Simulation summary

Al5N2P3 (R3m), ε_[11-20] = -2.4%, uniaxial / HISS / atomic volume: 15.7 Å^3/atom
WMo2S2Se4 (Cm) / rVV10 (remark: without LO-TO splitting) / highest Γ-point phonon frequency: 386 cm⁻¹
TiHf2B6 (P6/mmm) / DFT-LDA / atomic volume: 9.1 Å^3/atom
Sc6CuP2 (P-62m) / r2SCAN meta-GGA / net magnetic moment μ: 0.61 Bohr magnetons per atom
Ta2Ru (P-3m1) / rev-vdW-DF2 (remark: doubtful: it includes the strain energy of another functional's geometry) / E_f: -0.30 eV atom⁻¹
Lu2PdAg (P4/mmm) / WC+SOC (remark: doubtful) / average band velocity magnitude at E_F: 5.470 10⁵ m/s
SnFe3Ge2 (P6/mmm), ε_[11-20] = -1%, uniaxial / r2SCAN meta-GGA / average DOS within approximately ±0.2 eV of the Fermi level: 0.536 states/eV per atom / near-E_F spin polarization: -2.82 % / maximum spin magnetic moment on a single atom: 2.393 Bohr magnetons / ΔE vs. the undeformed cell: 0.917 meV atom⁻¹ / uniaxial tensile stress (negative in compression): -2.059 GPa
diyttrium carbide electride / GGA-PBEsol / average DOS within approximately ±0.4 eV of the Fermi level: 0.819 states/eV per atom
CuCo5 (P-62m) / optB88-vdW / average DOS within approximately ±0.2 eV of the Fermi level: 0.789 states/eV per atom / near-E_F spin polarization: -61.48 % / maximum spin magnetic moment on a single atom: 1.598 Bohr magnetons
Ba2SnGe (Amm2), +2.25% biaxial strain in the (001) plane / r2SCAN meta-GGA / maximum distance from Ge to its first-shell neighbors: 2.857 angstrom / perpendicular strain ε_⊥ along the (001) normal: -1.478 %
AgCd2InS4 (I-42m), -4.5% isotropic strain within the (001) plane / r2SCAN+D3(BJ)-ATM / atomic volume: 24.0 Å^3/atom
ordered Cd0.6Mg0.4Se0.2Te0.8 (I-4m2), at a pressure of 2 GPa / HSE06 hybrid DFT / calculated band gap: 2.05 eV
Sc3SeS (P2/m) / DFT-LDA / average DOS within approximately ±0.2 eV of the Fermi level: 0.882 states/eV per atom
Zr2Ir3Cd2 (R-3m), ε_[1-100] = +1.2%, uniaxial / r2SCAN+SOC / average DOS within approximately ±0.2 eV of the Fermi level: 0.461 states/eV per atom
BaPtH4 (Immm) / HSE06 hybrid DFT / calculated band gap: 2.95 eV
CaZn3Au4 (P4/mmm) / GGA-PBEsol / atomic volume: 17.1 Å^3/atom
ZnAl3 (P-6m2) / HISS / atomic volume: 16.1 Å^3/atom
ZrMo2O8 (C2/c), -2.4% uniaxial strain along [010] / r2SCAN meta-GGA (remark: without LO-TO splitting) / highest Γ-point phonon frequency: 1021 cm⁻¹
YCuOSe (P4/nmm), at 5 GPa / r2SCAN meta-GGA / low-frequency dielectric constant: 15.9
ordered In2.5Ga0.5S4 (I-4), ε_[110] = -1%, uniaxial / PET-OMAD-S (machine-learned potential) / atomic volume: 23.0 Å^3/atom
SrLi2Al3 (P6/mmm) / HSE06 hybrid DFT / bulk modulus B_0: 43 GPa
Ti2PdAl3 (R-3m) / EAM (force field) (remark: doubtful: it relaxed to a cell whose proportions differ from the given one's by over 8%) / lowest zone-centre optic mode frequency (negative when imaginary): -72.88 cm⁻¹
MgGe2Zn2O5 (R3m) / SevenNet-l3i5 (machine-learned potential) / lowest zone-centre optic mode frequency (negative when imaginary): -34.95 cm⁻¹
CmNi2 (Fd-3m) / TM / net magnetic moment μ: 0.00 Bohr magnetons per atom